First-principles data

Formula; Case; Theory; Remark; Mo 3d5/2 XPS peak position on a Fermi-referenced binding-energy scale calibrated with one measured line [eV]; XPS chemical shift of Mo 3d5/2 from the substrate component [eV]
pristine Mo(110); "surface Mo atom (bonded to 10 Mo, and to N of the adsorbate; 0.1 Å above the adsorbate-free surface's top heavy atom; one of 2 alike) beside the adsorbed product of the step SiH3(NiPr2) → SiH3* + NiPr2*, θ = 0.89 nm⁻²"; RPBE ΔSCF on r²SCAN+rVV10 geometries; "its lab check passed, but had no case like this; the product may have lower forms"; 227.79; -0.11